Calculated properties

Within rev-vdW-DF2, trigonal ScGe2SbTe5 [P3m1, trigonal] (-1% uniaxial strain along [11-20]) is found to have a hole mass (harmonic mean over directions) of 0.133 m_e, an energy relative to the unstrained cell of 0.599 meV/atom and a uniaxial stress, positive in tension of -0.629 GPa.
Within PBE+D3(BJ), InGaS2 [P-6m2] (on the lattice of InGaSe2) is found to have a hole mass (harmonic mean over directions) of 0.662 m_e.
Within PBE+D3(BJ), LuAgSeTe [R3m] is found to have a hole mass (harmonic mean over directions) of 0.230 m_e.
Within RPBE, Sc2GaAlO6 [P-6m2] (at 16 GPa) is found to have a hole mass (harmonic mean over directions) of 1.079 m_e.